DFT results

Cs₄FeWO₈ (P2₁/m, monoclinic); r2SCAN, contact part; Fermi-contact part of the iron hyperfine field (HFF): 7.0 T